Simulation summary

1. Hf1 Ni2 Zr2 (211) surface in P4/mbm, spin-restricted: DFT (r2SCAN) surface energy γ 1.89 J m-2
2. Gd16 O37 Si8 (1-11) surface in P1: DFT (r2SCAN) surface energy γ 1.13 J m-2
3. F4 Ge1 H12 S12 Zn7 (10-1) surface in C2: DFT (r2SCAN) surface energy γ 0.20 J m-2
4. Al1 Ca1 Cu1 Li1 (111) surface in F-43m: DFT-PBEsol surface energy γ 0.67 J m-2